Simulation summary

[LAK on r²SCAN geometries] a-InGaZnO4 cooled at a rate of 270 × 10¹² K/s, O atom (bonded to 3 In at 2.07 to 2.13 Å), no defects, quench #1 (remark: such values missed their lab check; a learned potential made the glass): ¹⁷O quadrupolar coupling constant C_Q = 4.41 MHz